Calculated properties

niningerite (MgS), +1.5% uniaxial strain along [110]
functional: DFT (PBEsol)
density: 2.671 g cm⁻³
mean nearest-neighbour distance: 2.582 Å
distance from sulfur to the closest atom in its first coordination shell: 2.582 Å
distance from sulfur to the furthest atom in its first coordination sphere: 2.605 Å
mean transverse normal strain: -0.320 %
experiment: unstrained MgS (Fm-3m): density 2.68 g/cm³ (pycnometry)

ZrB2 (P6/mmm), on the lattice of TiB2
functional: DFT (PBEsol)
DOS within ~0.2 eV of EF: 0.094 states/eV per atom
directionally averaged bare plasma frequency: 4.843 eV
ħω_p,ab: 5.009 eV
product of resistivity and electron mean free path, averaged over directions: 20.73 10⁻¹⁶ Ω m²
basal-plane ρλ: 18.98 10⁻¹⁶ Ω m²
ρ × λ parallel to the c axis: 25.43 10⁻¹⁶ Ω m²

SrS (Fm-3m), on the lattice of BaS
functional: DFT (PBEsol)
mean nearest-neighbour distance: 3.176 Å
mean bond length between the Sr site and its 6 nearest neighbours: 3.176 Å

CaF2-type PtAl2, at 3 GPa
functional: DFT (r2SCAN)
DOS within ~0.2 eV of EF: 0.371 states/eV per atom
Fermi velocity averaged over the Fermi surface: 10.43 10⁵ m/s
directionally averaged bare plasma frequency: 8.225 eV
product of resistivity and electron mean free path, averaged over directions: 8.113 10⁻¹⁶ Ω m²